First-principles data

MACE-MPA-0 (machine-learned potential) gives TiSiO4 (I-4) (+1.5% biaxial strain in the (001) plane) (remark: doubtful: it relaxed to a cell whose proportions differ from the given one's by over 8%) a mean atomic volume of 21 Å³ per atom.